{"formula": "interstitial N at the coincidence interface of tetragonal MoSi2(110) with Ru(0001)", "case": "most stable site, one solute atom per 1.24 nm², matched at 7:19 surface cells, rotated by 4.2°, Ru strained by 1.6% and 1.3%", "xc": "DFT (r2SCAN)", "remark": "an idealized interface, with no sites tried inside the Ru", "closest N-Si separation at the solute atom [angstrom]": 1.92, "closest N-Ru separation at the solute atom [angstrom]": 1.93, "closest N-Mo separation at the solute atom [angstrom]": 2.06, "net atomic charge of the N solute (Bader) [e]": -1.42, "atomic volume of the N solute (Voronoi) [Å³]": 8.8}
{"formula": "interstitial N at the metastable form of the coincidence interface of C54 TiSi2(001) with N-terminated wurtzite AlN(000-1)", "case": "most stable site, one solute atom per 0.79 nm², matched at 4:9 surface cells, rotated by 0.1°, AlN strained by 2.5% and 1.9%, with a the shortest axis and c the longest", "xc": "DFT (r2SCAN)", "remark": "an idealized interface, with no sites tried inside the AlN; the clean interface may be only metastable", "closest N-Si separation at the solute atom [angstrom]": 1.78, "closest N-Ti separation at the solute atom [angstrom]": 2.00, "net atomic charge of the N solute (Bader) [e]": -1.85, "atomic volume of the N solute (Voronoi) [Å³]": 11.0}